{"compound": "rhombohedral In5NAs3Sb(11-20) surface", "space_group": "R3m", "system": "8.4 Å thick film", "method": "r²SCAN", "calculated E_gap [eV]": 0.70}
{"compound": "orthorhombic K2AuAgO4(010) surface", "space_group": "Amm2", "system": "10.7 Å thick film", "method": "LDA", "remark": "doubtful: the gap is so narrow that the bands may be crossed or inverted", "calculated E_gap [eV]": 0.07}